DFT results

formula & space group & system & theory & cubic anharmonic force as a percentage of the harmonic force at classical thermal displacements & four-phonon share of heat-carrying phonon scattering in per cent & coherences' conductivity κ$_C$ as a percentage of total lattice thermal conductivity \\
\hline
chromous fluoride & P2$_1$/c, monoclinic & absolute temperature 300 K & r²SCAN+U & 22 & 17 & 6 \\
OsSbSe & P2$_1$/c, monoclinic & absolute temperature 300 K & r²SCAN & 12 & 2 & 0.00 \\
tetragonal zirconium oxide sulfide & - & absolute temperature 300 K & r²SCAN & 11 & 3 & 1 \\
pentalithium gallate & Pbca, orthorhombic & absolute temperature 300 K & r²SCAN & 20 & 3 & 13 \\